Calculated properties

PET-OMat-S (machine-learned potential) gives PbSnS2 in Pmmn a cell volume per atom of 26.0 Å^3/atom.

BEEF-vdW predicts that Ta2Mo in P4/mmm has a density of states N(E) averaged over approximately E_F ± 0.4 eV of 0.987 states/eV per atom.